Cr on Ga's site at the perfect screw dislocation in GaAs in F-43m (Burgers vector 1/2⟨110⟩, line along ⟨110⟩, core structure: glide set, reconstructed with a double period, one defect per 16.0 Å of line) was studied in r2SCAN, where its nearest-neighbor distance of Cr at the dislocation core, charge state -1 equals 2.49 Å, its Löwdin charge on Cr at the dislocation core in charge state -1 equals 0.83 e, its Hirshfeld magnetic moment of Cr at the dislocation core in charge state -1 equals 3.68 Bohr magnetons, its separation between the most favourable binding site and the centre of the dislocation core in charge state -1 equals 2.8 Å and its excess Voronoi volume of its most stable site in the clean dislocation core, for charge state -1 equals 5.6 %.